Simulation summary

(100) tetragonal HfNb2VC4 surface (No. 139), 11.1 Å thick film by r2SCAN => surface energy σ 1.54 J m⁻²
In2Te (P-3m1), (0001) surface, 16.6 Å film by PBEsol => surface energy σ 0.40 J m⁻²
SrMg2As2 (P-3m1), (10-11) surface, 13.5 Å film by r2SCAN => surface energy σ 0.56 J m⁻²
MgZn3O4 (Cmcm), (010) surface, 7.8 Å film by r²SCAN+rVV10 => surface energy σ 3.01 J m⁻²
(010) monoclinic Ag2SiTe3 surface (No. 14), 10.9 Å thick film by r2SCAN => surface energy σ 0.23 J m⁻²
Ti5NbAl6 (Immm), (001) surface, 17.8 Å film by rev-vdW-DF2 (remark: doubtful: it includes the strain energy of another functional's geometry) => surface energy σ 1.81 J m⁻²
(100) tetragonal Ti4Mo surface (No. 87), 3.6 Å thick film by HSE06 (remark: doubtful: it includes the strain energy of another functional's geometry) => surface energy σ 2.41 J m⁻²
(100) tetragonal HfWO4 surface (No. 109), 10.2 Å thick film by PET-OMat-S (machine-learned potential) => surface energy σ 1.05 J m⁻²
(10-11) rhombohedral Ag2Cu3 surface (No. 166), 9.4 Å thick film by r²SCAN+D4 => surface energy σ 1.39 J m⁻²
(101) tetragonal Ta2Ru3Al surface (No. 123), 11.8 Å thick film by PBEsol => surface energy σ 3.17 J m⁻²
(010) orthorhombic MnCr2TeO8 surface (No. 65), 9.6 Å thick film by MS0 (remark: not the ground state; doubtful: it includes the strain energy of another functional's geometry) => surface energy σ 0.82 J m⁻²
Ti4W (P21/m), (001) surface, 20.7 Å film by HSE12s (remark: doubtful: it includes the strain energy of another functional's geometry) => surface energy σ 2.25 J m⁻²